DFT results

Compound, Symmetry, Theory, Remark, ΔE_f [eV atom⁻¹]
ordered Zr0.5Ti0.5Te0.75SeS0.25, #6, r²SCAN+D3(BJ), -, -1.26
RhPdNiAl, F-43m, HSE06, doubtful: it includes the strain energy of another functional's geometry, -0.69
Rb2IBrF2, #63, WC, doubtful: it includes the strain energy of another functional's geometry, -1.88
Zr2Co3Si4, #64, HSE06, doubtful: it includes the strain energy of another functional's geometry, -0.66